Calculated properties

At the rev-vdW-DF2 level, atomic N adsorbed on Al/Ir-terminated IrAl(110) shows a shortest bond from adsorbate N to surface Al of 1.85 Å and a shortest bond from adsorbate N to surface Ir of 2.23 Å. At the HSE06 level, a Si dangling bond (backed by one Ge, one O and one Si) with added OH near the interface of HfO2/SiO2 on Si0.5Ge0.5(001) strained to Si (0.6 Å into the Si0.5Ge0.5 from interface 1, the upper (001) face of Si0.5Ge0.5 against SiO2) (remark: one site in one model) shows a net spin moment (charge state 0) of 0.00 μB. According to B2GP-PLYP-D3(BJ)//ωB97X-D3(BJ), the gas-phase dissociative ionization e⁻ + IrF3(NH2) → IrF2(NH2)⁺ + F + 2 e⁻ (remark: not checked against measurements; spin-contaminated) has a thermochemical threshold energy at 0 K of 12.56 eV. At the r2SCAN+rVV10//rev-vdW-DF2 level, the reaction TaCl5(g) + 2 SiCl4(g) + 13/2 H2(g) → TaSi2(s) + 13 HCl(g) (remark: this method missed its lab check, putting depositions too far uphill) shows an electronic reaction energy of 9.00 eV, a reaction free energy with each gas at 1 bar (200 °C) of 6.38 eV, a reaction free energy with each gas at 1 bar (300 °C) of 5.82 eV and a reaction free energy with each gas at 1 bar (400 °C) of 5.28 eV. At the PBEsol level, Pca2_1 HfO2:(Al,Gd) with 3.12% Al and 3.12% Gd on the cation sublattice and 1.56% charge-compensating V_O on the O sublattice (stress-free, one quasi-random Hf30AlGdO63 cell, uniform polarization reversal with oxygen crossing the cation planes, through Pbcm) (remark: the same calculation in r2SCAN+rVV10 missed its lab check; real films switch at far lower fields) shows an intrinsic coercive field from the path's steepest slope (forward) of 16.1 MV/cm and an intrinsic coercive field from the path's steepest slope (backward) of 16.0 MV/cm. According to rev-vdW-DF2//r2SCAN+rVV10, pyridine adsorbed on bare Cu2O(111) (coverage 0.81 per nm², intact) has an adsorption energy (negative if bound) of -1.67 eV. At the ωB97M-V/C-PCM//B3LYP-D4 level, the aqueous cleavage of the Si-B bond of Si(OH)3-BH3⁻ (a cluster model of boron-doped silicon) by water (3 further explicit waters, in pure water, direct path with no adduct) (remark: this method missed its lab check) shows a Gibbs energy of the reactant complex relative to the separated reactants (25 °C) of 8.3 kJ/mol, a Gibbs energy of the first transition state relative to the separated reactants (2 H transfers, 25 °C) of 137.2 kJ/mol, a Gibbs energy of the first intermediate relative to the separated reactants (with the bond whole, 25 °C) of 61.6 kJ/mol, a Gibbs energy of the second transition state relative to the separated reactants (2 H transfers, 25 °C) of 62.7 kJ/mol, a Gibbs energy of the second intermediate relative to the separated reactants (with the bond whole, 25 °C) of 25.9 kJ/mol and a Gibbs energy of the third transition state relative to the separated reactants (Si-O forms, Si-B breaks and 3 H transfers, 25 °C) of 60.4 kJ/mol. At the PBE0-D3(BJ) level, gaseous BaCp2 shows a dipole moment of 4.17 D, a HOMO energy of -5.87 eV, a theoretical HOMO-LUMO gap of 4.83 eV, a zero-point energy of 433.9 kJ/mol, a standard entropy at 298 K of 444 J/(mol K) and a harmonic wavenumber of the strongest infrared band of 765 cm-1. At the LAK on r2SCAN geometries level, an O atom (bonded to 1 In, 1 Ga and 2 Zn; 3.44 Å from the defect) at an O vacancy (charge +2; the missing O was bonded to 2 In, 1 Ga and 1 Zn; nearest metals Zn at 2.5 Å, In at 2.5 Å, Ga at 2.7 Å, In at 2.8 Å and Zn at 3.1 Å) in amorphous InGaZnO4 (a-InGaZnO4) (remark: such values missed their lab check; a learned potential made the glass; the sign means little, as η is near 1) shows a quadrupole coupling C_Q of ¹⁷O of -2.89 MHz. According to rev-vdW-DF2, the bond scission of adsorbed CH3C(CH)OH that gives CH3C(CH)O* and H* on molybdenum (110) has a O-H distance in the transition state (breaking bond) of 1.29 Å, a magnitude of the transition state's imaginary frequency (rigid slab) of 1389 cm-1, a net Bader charge on the adsorbate in the transition state of -1.15 e and a zero-point correction to the forward barrier of -0.19 eV. According to DD-r2SCAN, the P–H complex (P_Si–H_i) in beta-Si3N4 (P63/m, hexagonal) (net spin 0 μB at charge +2 and 1 μB at charge +1, in a metastable form at charge +1) (remark: one charge is never the lowest (negative U); the pair isn't bound at some charges; such values missed their lab check) has an emission width at 0 K (electron capture at charge +2) of 0.45 eV and an emission width at 0 K (hole capture at charge +1) of 0.85 eV. At the harmonic transition-state theory on r2SCAN+rVV10//rev-vdW-DF2 level, the surface reaction CCHCH2CHC(ads) + O(ads) → CCHCHCHC(ads) + OH(ads) on Ir(111) (remark: the same calculation in rev-vdW-DF2 missed its lab check on barriers; a much lower path may exist) shows a log10 of the forward rate constant in s⁻¹ (200 °C, per site at unit coverages) of -0.8, a log10 of the forward rate constant in s⁻¹ (300 °C, per site at unit coverages) of 1.7, a log10 of the forward rate constant in s⁻¹ (400 °C, per site at unit coverages) of 3.4 and a log10 of the backward rate constant in s⁻¹ (300 °C, per site at unit coverages) of 3.9. At the HSE06 (partly with r2SCAN force constants) + T-matrix and Boltzmann transport level, interstitial Fe (Fe_i) in cubic diamond (C) (neutral, 2 unpaired electrons, 1e20 defects/cm³) (remark: the same calculation in r2SCAN missed its lab check; leaves out scattering by the defect's spin or reorientation; from a small supercell, whose images affect the defect strongly) shows a mean phonon-defect scattering rate (4 THz) of 5.3 ns⁻¹, a mean phonon-defect scattering rate (6 THz) of 340 ns⁻¹, a mean phonon-defect scattering rate (8 THz) of 470 ns⁻¹, a mean phonon-defect scattering rate (12 THz) of 170 ns⁻¹, a mean phonon-defect scattering rate (16 THz) of 210 ns⁻¹ and a mean phonon-defect scattering rate (24 THz) of 210 ns⁻¹. According to PBEsol, diffusion of the W vacancy along the (211) twin boundary in C11b WSi2 (remark: not checked against measurements; may depend on the cell's width) has a migration barrier (along [1-20]) of 3.70 eV, a migration barrier (along [21-5]) of 3.70 eV, a migration barrier in the easiest direction minus the bulk's of -2.32 eV and a migration barrier in the easiest direction minus the bulk's, plus the segregation energy of -2.75 eV. At the harmonic transition-state theory on rev-vdW-DF2 level, MoNI2(ad) → MoNI(ad) + I(ad) on β-Mo2N(001) (Mo/N-terminated) (remark: this method missed its lab check on barriers; the saddle has no imaginary mode on a rigid slab) shows a log10 of the forward rate constant in s⁻¹ (200 °C) of 12.2, a log10 of the forward rate constant in s⁻¹ (300 °C) of 12.2, a log10 of the forward rate constant in s⁻¹ (400 °C) of 12.2 and a log10 of the backward rate constant in s⁻¹ (300 °C, per site at unit coverages) of 7.5. At the r2SCAN with semicore states level, a Ga atom (bonded to 4 O at 1.81 to 1.86 Å) in amorphous mixed oxide of indium, gallium and zinc in the atomic proportions 1:3:6 (defect-free, quenched sample 1) (remark: such values missed their lab check; a learned potential made the glass) shows a quadrupole coupling C_Q of ⁷¹Ga of 16.4 MHz.